DFT results

Task: estimate the BLYP result for Sr2PtNi3 (R-3m) (remark: doubtful: it includes the strain energy of another functional's geometry).
Answer: energy of formation -0.35 eV/atom

Task: estimate the r2SCAN result for Pd4AuGaP (P4/mmm).
Answer: energy of formation -0.49 eV/atom

Q: What does vdW-DF give for ordered Cs0.5Na0.5ZnP (P-3m1)?
A: The energy of formation is -0.59 eV/atom.

Task: estimate the HSE06 result for HfRuVSi2 (I-4m2) (remark: doubtful).
Answer: energy of formation -0.72 eV/atom